Within PBEsol ΔSCF on r2SCAN+rVV10 geometries, an In atom (in CH4InO; bonded to O and C, and to 2 O of the surface) of the adsorbed product of the step O-InMe2* + H2O → O-InMe(OH)* + CH4 (earlier: InMe3 binds at O-H and loses Me as CH4) on hydroxylated cubic bixbyite In2O3(111) (3.4 bridging OH/nm²) (θ = 0.56 nm⁻²) (remark: its lab check passed, but had no case like this; its calibration, in a metal, may not carry over; the product may have lower forms) is found to have an E_B(In 3d5/2) (adsorbate-free surface E_vac = 0, calibrated to one experimental line) of 449.21 eV.
A surface In atom (bonded to 3 P, and to Cl of the adsorbate; 0.5 Å below the adsorbate-free surface's top heavy atom) beside intact adsorbed SiMe3Cl on clean (110)-oriented InP surface (θ = 0.68 nm⁻²) was studied in r2SCAN ΔSCF on r2SCAN+rVV10 geometries (remark: its lab check passed, but had no case like this; its calibration, in a metal, may not carry over), where its E_B(In 3d5/2) (adsorbate-free surface E_vac = 0, calibrated to one experimental line) equals 449.46 eV.
An In atom (in C2H6In; bonded to 2 C, and to 2 Co of the surface) of the adsorbed product of the step InMe3 → InMe2* + Me* on bare Co(0001) (coverage 1.19 per nm²) was studied in RPBE ΔSCF on r2SCAN+rVV10 geometries (remark: its lab check passed, but had no case like this; its calibration, in a metal, may not carry over; the product may have lower forms), where its E_B(In 3d5/2) (E_F = 0, calibrated to one experimental line) equals 443.61 eV.
An In atom (bonded to 3 C, and to 3 Cu of the surface) of intact adsorbed InCp on pristine Cu(111) (θ = 1.14 nm⁻²) was studied in PBEsol ΔSCF on r2SCAN+rVV10 geometries (remark: its lab check passed, but had no case like this; its calibration, in a metal, may not carry over), where its E_B(In 3d5/2) (E_F = 0, calibrated to one experimental line) equals 444.27 eV.